Compound & Space group & Case & Theory & Result \\
\hline
MgCd3O4 & Pmmm & -1.5% biaxial strain in the (001) plane & HSE06 & average volume per atom 12.1 Å³/atom \\
As1 In5 P2 Sn1 Te1 & P1 & - & HSE06 & calculated minimum direct band gap 0.602 eV \\